First-principles data

interstitial O in amorphous In-Ga-Zn oxide (In:Ga:Zn = 3:1:1) (at a site where it rests at charge 0 as a peroxide ion, with O bonded to In at 2.19 Å, In at 2.24 Å, and O bonded to Zn at 2.05 Å, In at 2.21 Å, In at 2.22 Å) was studied in HSE (remark: a learned potential made the glass; not checked against measurements, and a related check on crystals missed; a single hole may be bound too weakly; one site in one model), where its (0/−) acceptor level below the conduction band equals 0.33 eV, its (−/2−) double acceptor level below the conduction band equals 0.84 eV, its (0/−) acceptor level above the valence band equals 1.89 eV and its (−/2−) double acceptor level above the valence band equals 1.38 eV.
A C atom (bonded to 3 H and N; C-N 1.46 Å) of intact adsorbed SiMe3(NMe2) on O-covered Ir(111) (0.25 ML, fcc sites, 2×2) (surface coverage 0.98 nm⁻²) was studied in r2SCAN ΔSCF on r2SCAN+rVV10 geometries (remark: its lab check passed, but had no case like this; at best metastable, as a reacted form is lower), where its E$_{B}$(C 1s) (E$_{F}$ = 0, calibrated to one experimental line) equals 285.29 eV.
Within RPBE-D3//r2SCAN+rVV10, HF adsorbed on hydroxylated MgO(111), with 13.1 bridging OH per nm² (coverage 1.09 per nm², reacted: split into F (on Mg) and OH2 (with OH from the surface, unbound), 1 F-H bond opened) (remark: not checked against measurements; other products may be lower) is found to have a reactive adsorption energy E$_{ads}$ vs. gas-phase adsorbate (more negative = stronger binding) of -1.42 eV.
Within HSE, the point defect Al$_\text{As}$ in zincblende AlAs in F-43m (most stable geometry for each charge state) (remark: not checked against measurements) is found to have an ε(+1/0) − E$_{VBM}$ at ΔV/V = -1.5% (hydrostatic) of 0.748 eV, an ε(+1/0) − E$_{VBM}$ at ΔV/V = +1.5% (hydrostatic) of 0.755 eV, a charge transition level ε(+1/0) relative to the VBM at -2% biaxial strain in the (001) plane, most favorable defect orientation of 0.538 eV, a charge transition level ε(+1/0) relative to the VBM at +2% biaxial strain in the (001) plane, most favorable defect orientation of 0.591 eV, a defect level E(+1/0) − E$_{v}$ in the most stable orientation, uniaxially stressed along [110] to -1% strain of 0.671 eV and a defect level E(+1/0) − E$_{v}$ in the most stable orientation, uniaxially stressed along [110] to +1% strain of 0.684 eV.
The H$_\text{i}$-Be$_\text{Ga}$ associate in monoclinic Ga$_{2}$O$_{3}$ (charge 0, at a 4-fold site of Ga, Cs symmetry, atom: the defect's Be, with 4 O as neighbours) was studied in r²SCAN, where its largest wavenumber from the one-atom partial Hessian (rest of the lattice frozen) equals 759 cm-1, its Einstein wavenumber along the intermediate principal axis (all other atoms fixed) equals 641 cm-1 and its Einstein wavenumber along the softest principal axis (all other atoms fixed) equals 411 cm-1.
AlCl adsorbed on Al-terminated RuAl(100) was studied in rev-vdW-DF2, where its shortest Al(adsorbate)–Al(surface) bond length equals 2.63 Å, its d$_{min}$(Cl–Al), adsorbate Cl to surface Al equals 2.38 Å and its d_Al–Cl of the adsorbed species equals 2.43 Å.
Within ωB97M-V//r2SCAN+rVV10, the reaction Ru(tmm)(CO)3 → Ru(tmm)(CO)2* + CO (Ru(tmm)(CO)3 = tricarbonyl(trimethylenemethane)ruthenium) on a-SiO$_{2}$ (4.1 OH/nm²) (supercell area of 1.45 nm²) (remark: not checked against measurements; one patch of a glass that a learned potential made; the slab has a lower form) is found to have a reaction energy from the separated reactants to the adsorbed products of 0.56 eV, a reaction energy to the fully separated products, referenced to the separated reactants of 0.63 eV and a product desorption energy of 0.07 eV.
Within r2SCAN+rVV10, wurtzite AlN with Ca on 16.7% of the cation sites and Zr on 16.7% of the cation sites ((0001) film at -2% biaxial strain, one quasi-random Al32Ca8Zr8N48 cell, single domain) (remark: not checked against measurements) is found to have an elastic stiffness C$_{11}$ of 277 GPa, an elastic stiffness C$_{12}$ of 139 GPa, an elastic stiffness C$_{13}$ of 124 GPa, an elastic stiffness C$_{33}$ of 260 GPa and an elastic stiffness C$_{44}$ of 66 GPa.
Within harmonic transition-state theory on r2SCAN+rVV10//rev-vdW-DF2, the reaction Ti(N(CH3)2)3(Cp)* → Ti(N(CH3)2)3* + (Cp)* on Al-terminated γ-TiAl(110) (remark: the same calculation in rev-vdW-DF2 missed its lab check on barriers; no saddle, and the path may rise further; the slab's lower magnetic state isn't used) is found to have a lg(k$_{fwd}$/s⁻¹) at 200 °C of 5.4, a lg(k$_{fwd}$/s⁻¹) at 300 °C of 6.7, a lg(k$_{fwd}$/s⁻¹) at 400 °C of 7.5, a log10 k$_{b}$ (s⁻¹ per site, unit coverages) at 300 °C of -3.1 and a log10 of the reaction probability per gas-surface collision at 300 °C of -4.3.
rutile TiO2 with 2 Nd for Ti and 1 O vacancy in 16 formula units (lowest arrangement found, stress-free, space group P1, the ideal rutile cell's axes a ≤ b) was studied in GGA-PBEsol (remark: not checked against measurements; the rutile cell is partly reconstructed; the rutile cell can't hold a distortion that may lower it; the cell is polar, so this may be a frozen ferroelectric's response; undoped rutile TiO2 comes out much too soft; includes local shifts around the defects), where its point-charge polarization with formal ionic charges equals 12.5 μC cm⁻².
lanthanum and tantalum co-doped tetragonal-phase ZrO$_{2}$ (P42/nmc), at 6.25% and 6.25% of cation sites, respectively (polar-phase (001) in-plane lattice, ε$_{∥}$ = 0%, this phase in its lowest-energy epitaxial orientation, single quasirandom Zr$_{28}$La$_{2}$Ta$_{2}$O$_{64}$ supercell) was studied in r2SCAN+rVV10, where its ECN(O) equals 3.1 and its mean bond length around O equals 2.137 Å.
Within transition-state theory on optB88-vdW//r2SCAN+rVV10, the reaction O-H* + HfCl4 → O-HfCl3* + HCl at a full inhibitor layer of trimethoxy(propyl)silane (bound by Si(nPr)(OMe)3 + H* → SiC5H13O2* + CH4O; 1.8 per nm²) on TiN(111) surface with a full O monolayer at bulk-continuation N sites, one in three O present as O-H (lateral cell area 1.62 nm², under 10 Pa of gas) (remark: not checked against measurements; an unconfirmed saddle; with estimated vibrations) is found to have a k$_{B}$ T² d ln k/dT for the reaction from the adsorbed state at 250 °C of 0.72 eV, a base-10 logarithm of the unimolecular rate constant from the adsorbed state in s⁻¹ at 250 °C of 3.9 and a base-10 logarithm of the reactive sticking coefficient, 250 °C of -6.3.
Within RPBE//r2SCAN+rVV10, the reaction SiHCl3(g) + H* → SiHCl2* + HCl(g) (exchange with a surface group; the two bonds swap partners) at a surface Ge atom on H-terminated Ge(111) (surface supercell of 1.25 nm²) (remark: not checked against measurements) is found to have an adsorption energy before reaction, E(adsorbed) − E(separated) of 0.20 eV, a reaction energy with both reactants and products at infinite separation of 0.80 eV, an energy of the adsorbed products relative to the separated reactants, before desorption of 0.86 eV and an E$_{des}$ of the gaseous product of -0.06 eV.
Within rev-vdW-DF2, adsorbed HCN on Ru(0001) with preadsorbed N at 5.9 atoms/nm² (A = 1.02 nm²) is found to have a d$_{min}$(C–Ru), adsorbate C to surface Ru of 2.13 Å, a d$_{min}$(N–Ru), adsorbate N to surface Ru of 2.00 Å, a d_C–H of the adsorbed species of 1.10 Å and a d_C–N of the adsorbed species of 1.33 Å.
Within r2SCAN ΔSCF, the point defect Ti$_\text{i}$ in monoclinic HfO$_{2}$ (charge +2, atom: Hf with 7 O at 2.07 to 2.25 Å and 1 Ti at 2.53 Å, 2.5 Å from the defect) (remark: such values missed their lab check, which had only other elements; the ground state's spin is unsure; the frozen core may make Hf's shifts 10 to 20% too large; less sure, as charge may have moved towards the hole) is found to have an E$_{B}$(Hf 4f) − E$_{B}$(Hf 4f, perfect crystal) of -0.43 eV and a core-hole screening component of the hafnium 4f XPS chemical shift vs. the defect-free crystal of -0.49 eV.
Within binary-encounter-Bethe (BEB) theory on Hartree-Fock orbitals with an ωB97M-V threshold, gaseous WF3Cl (name: chlorotrifluorotungsten) (remark: not checked against measurements; Hartree-Fock's electronic state may differ from DFT's; a ground state's spin is unsure) is found to have a total ionisation cross section σ$_{ion}$ for 70 eV electrons of 9.06 Å², a total ionisation cross section σ$_{ion}$ for 100 eV electrons of 9.38 Å², a total ionisation cross section σ$_{ion}$ for 200 eV electrons of 8.18 Å², a total ionisation cross section σ$_{ion}$ for 500 eV electrons of 5.21 Å² and a total ionisation cross section σ$_{ion}$ for 1000 eV electrons of 3.27 Å².
The reaction B-O + HF → B-F + H-O of one molecule with one B-O bond in BPSG (Si$_{28}$B$_{6}$P$_{4}$O$_{75}$ model, Si:B:P = 14:3:2) (one scissile bond (1.37 Å, chosen for a low TS), attacked B center bound to 3 O, leaving-group O to 1 B and 1 Si at 127° to the scissile bond) was studied in PBE0-D3(BJ) on r2SCAN+rVV10 geometries (remark: the glass is a bond-switching model), where its calculated zone-centre energy gap of the cell prior to the molecule's arrival equals 7.81 eV, its calculated zone-center band gap of the supercell with the intact molecule next to the reaction site equals 7.78 eV, its calculated electronic gap of the cell at k = 0 in the transition state (TS) equals 7.79 eV and its calculated supercell band gap at Γ in the product state equals 7.80 eV.
electron-impact ion-pair formation from gas-phase ZnCl$_{2}$(AsH$_{3}$) giving ZnCl(AsH$_{3}$)⁺ and Cl⁻ was studied in r2SCAN-D4//ωB97X-D3(BJ) (remark: not checked against measurements), where its thermochemical onset at 0 K equals 7.27 eV.
Within scalar-relativistic PBE0, the K–Sr pair (neutral atoms, isolated) (head-on impact, CM-frame energies, lowest electronic state obtained) (remark: not checked against measurements) is found to have a distance of closest approach at 1000 eV of 0.549 Å and a distance of closest approach at 3000 eV of 0.3766 Å.
Within r2SCAN+rVV10, monoclinic (P21/c) Hf0.5Zr0.5O2 (clamped to the polar phase's (111) plane at +2% biaxial strain, in its own lowest orientation, one quasi-random Hf16Zr16O64 cell) (remark: not checked against measurements) is found to have an ε$_{r}$^S (static, mean) of 19.8, a static permittivity normal to the film at fixed strain, with its long axis at about 55° to the film's normal, its twofold axis at about 55° to the film's normal and the normal within its obtuse angle of 20.5, a mean high-frequency relative permittivity of 4.88, a smallest principal static relative permittivity, strain-clamped of 16.7, a second-largest principal static permittivity at constant strain of 20.8 and a highest principal component of the static clamped-strain permittivity of 21.8.
orthorhombic zirconium rhodium germanide (ZrRhGe) in Pnma (DFT-r2SCAN optimised structure, b$_{0}$ < a$_{0}$ < c$_{0}$) was studied in HSE06 + Boltzmann transport with a constant mean free path (remark: the same calculation in r2SCAN missed its lab check), where its ordinary Hall effect (OHE) coefficient in a weak a-axis magnetic field at 295 K (negative for electrons) equals -1.81 ×10⁻¹⁰ m³/C, its ordinary low-field Hall coefficient R$_{H}$ for B ∥ b at 295 K (negative for electrons) equals 2.06 ×10⁻¹⁰ m³/C, its initial slope dρ_H/dB of the ordinary Hall resistivity at 295 K for B ∥ c (negative if electron-like) equals 1.17 ×10⁻¹⁰ m³/C and its directionally averaged low-field Hall coefficient R$_{0}$ at T = 295 K equals 0.475 ×10⁻¹⁰ m³/C.
Within PBE0-D3(BJ)/SMD//B3LYP-D4, the aqueous cleavage of the Si-N bond of Si(NHSiH3)3-NH2 (a cluster model of silicon nitride) by NH2O⁻ (3 further explicit waters, etchant at 1 mol/L, associative path) (remark: this method missed its lab check) is found to have a ΔG(separated reactants → reactant complex) at 25 °C of 13.8 kJ/mol, a G(TS1) − G(separated reactants) for Si–O formation at 25 °C of 65.7 kJ/mol, a ΔG for forming the first intermediate, an adduct, from the separate reactants at 25 °C of 46.6 kJ/mol, a TS2 free energy referenced to the free reactants (H-transfer step, T = 25 °C) of 47.8 kJ/mol, a G(INT2, adduct) − G(separated reactants) at 25 °C of 38.9 kJ/mol and a ΔG(TS3, Si–O formation) vs. separated reactants at 25 °C of 73.8 kJ/mol.
V_Ga near the interface of pseudomorphic Al$_{0.5}$Ga$_{0.5}$N on GaN(0001) (6.0 Å from interface 2 into the Al$_{0.5}$Ga$_{0.5}$N facing the N-polar (000-1) face of GaN, bonded to 4 N) was studied in HISS (remark: one site in one model; shallow levels aren't counted; a nearby site is lower; a lower state of another sort isn't counted; the defect moves or rebonds away from this site; includes a wider rearrangement of the stack; a broken-symmetry spin state), where its thermodynamically stable charge state for E$_{F}$ at the GaN valence band maximum equals 4 e and its stable charge state for the Fermi level at the GaN conduction band minimum equals -3 e.
Within HSE06 on r2SCAN+rVV10 geometries, P21/c monoclinic Hf$_{0.5}$Zr$_{0.5}$O$_{2}$ with 6.25% Gd and 3.12% Ti cation-site substitution and 1.56% compensating O-site vacancies (fully relaxed, single Zr$_{15}$Hf$_{14}$Gd$_{2}$TiO$_{63}$ SQS) (remark: not checked against measurements; 4f levels left out) is found to have a HOMO offset relative to the polar orthorhombic Pca2_1 phase, with levels aligned at the anions of 0.01 eV and a conduction-band offset relative to the polar Pca21 phase (anion-aligned) of -0.02 eV.
F_O in amorphous In-Ga-Zn-O (In:Ga:Zn = 3:1:2) (E$_{F}$ = E$_{CBM}$, μ referenced to ½F$_{2}$ and ½O$_{2}$) was studied in r²SCAN (remark: a learned potential made the glass; not checked against measurements; some sites trap no further electrons), where its std. dev. of formation energy over sites, q = +1 equals 0.35 eV.
Within PBE0-D3(BJ) on r2SCAN+rVV10 geometries, one Kr atom in hydrogen-free silicon oxycarbide glass with 9 atomic percent carbon (simulated as Si$_{42}$C$_{10}$O$_{64}$) (at the migration bottleneck of one glass model, inside a ring with 9 Si and 9 O members, centred 2.46 Å from the nearest atom before gas insertion, tightest contact 2.66 Å from guest Kr to host O) (remark: not checked against measurements; the glass is a bond-switching model) is found to have a permeation barrier (highest point on the lowest-barrier path through the glass, relative to the free gas) of 0.82 eV and a diffusion barrier (highest point on the lowest-barrier path through the glass, relative to the lowest-energy site) of 1.16 eV.
Within scalar-relativistic r2SCAN, the H–Mn pair (neutral atoms, isolated) (screened-to-unscreened ratio of the internuclear potential, for the lowest state found) (remark: not checked against measurements) is found to have a screening function χ at an internuclear separation of 0.05 Å of 0.701, a screening function χ at an internuclear separation of 0.07 Å of 0.623, a screening function χ at an internuclear separation of 0.1 Å of 0.528, a screening function χ at an internuclear separation of 0.125 Å of 0.467, a screening function χ at an internuclear separation of 0.15 Å of 0.418 and a screening function χ at an internuclear separation of 0.2 Å of 0.338.
gaseous Ta(OEt)5 (name: pentaethoxotantalum) was studied in ωB97M-V//ωB97X-D3(BJ) (remark: not checked against measurements; the ion is at best metastable), where its EA (adiabatic) equals -0.07 eV and its anion vertical electron detachment energy (VEDE) equals 0.76 eV.
Within optB88-vdW//rev-vdW-DF2, the formation of Al(C$_{2}$H$_{5}$)$_{2}$* and N(CH$_{3}$)$_{2}$* from Al(N(CH$_{3}$)$_{2}$)(C$_{2}$H$_{5}$)$_{2}$* on the Al$_{3}$Ta(110) surface terminated by aluminum (remark: this method puts whole depositions too far uphill) is found to have a ΔE of reaction with adsorbates at infinite separation of 0.37 eV.
The point defect Cr$_\text{Si}$ in 4H-SiC in P6$_{3}$mc (most stable geometry for each charge state) was studied in r²SCAN (remark: not checked against measurements), where its (0/−) acceptor level above the valence band equals 2.23 eV, its ∂(ε(0/-1) − E$_{VBM}$)/∂P equals 11 meV/GPa and its pressure coefficient of E$_{C}$ − ε(0/-1) equals -9 meV/GPa. As measured, SiC (4H, P63mc) has a defect level below the conduction band of 0.74 eV (for Cr, acceptor, deep Cr3 level, DLTS).
Within RPBE//r2SCAN+rVV10, the etch reaction ZrF4(s) + 2 HCOOH(g) → ZrF2(HCOO)2(g) + 2 HF(g) of periodic bulk crystal of ZrF$_{4}$ in C2/c (remark: only r2SCAN+rVV10 has a lab check's verdict) is found to have an overall energy of reaction per atom etched of 1.25 eV.
Within r²SCAN, an O atom (bonded to 1 In and 2 Ga; 2.99 Å from the defect) at interstitial H (charge -1; as H on metal; nearest metals In at 1.8 Å, In at 2.8 Å, Ga at 3.0 Å, Zn at 3.2 Å and In at 3.3 Å) in a-InGaZnO$_{4}$ at a low density of 5.24 g/cm³ (remark: not checked against measurements; a learned potential made the glass; usually not the lowest form at this charge; includes a lasting rearrangement of the glass; without the cell's charged background, about 0.2 eV higher per unit of positive charge; with the core hole its sign may differ) is found to have an O 1s XPS binding energy shift (initial-state approximation) referenced to the mean of all O sites in the defect-free film of 0.47 eV and a ΔE$_{B}$(O 1s, initial state) with respect to the same site in the defect-free cell of 0.00 eV.